Simulation summary

crystal	space group	theory	orientationally averaged effective hole mass (harmonic average) [m₀]
orthorhombic CsRbSe₂	Pmc2₁, orthorhombic	MGGAC	1.002